First-principles data

1. ZrPd3 on Ge(111): r²SCAN interface energy 0.91 J m-2